Computed values

Sr-Ag-Ga compound Sr$_2$Ag$_5$Ga$_3$ (P-4m2, tetragonal), neutral $\mathrm{V_{Sr}}$ defect, calculated in a cell of 30 atoms by HSE → average DOS within approximately ±0.4 eV of the Fermi level 0.303 states/eV per atom